r²SCAN gives PdTe3Se2 (P2/m) (remark: doubtful: the cell and its end members may not have kept one structure) an E_mix (ref. PdTe5 and PdSe5, both P2/m) of -32.13 meV/atom.

GGA-PBEsol gives PdTe2Se3 (Pm) (remark: doubtful: the cell and its end members may not have kept one structure) an E_mix (ref. PdTe5 and PdSe5, both P2/m) of -27.36 meV/atom.